Simulation summary

With DFT-PBEsol, we obtain for monoclinic InGaAl2N4 (space group C2/m, no. 12) a volume of 9.7 Å³ per atom.